{"compound": "amorphous SiO2 surface at a coverage of 4.1 OH per nm²", "system": "surface O atom (bonded to Si, and to C of the adsorbate; 0.4 Å below the adsorbate-free surface's top heavy atom) beside reacted CF2 (inserted into a surface Si-O bond), adsorbate coverage of 0.69 per nm²", "method": "r²SCAN+rVV10", "remark": "one small patch, and a learned potential made the glass; the surface is metastable, as it has a lower form; other products may be lower", "bond length O-Si [Å]": 1.63, "bond length O-C (to the adsorbate) [Å]": 1.38}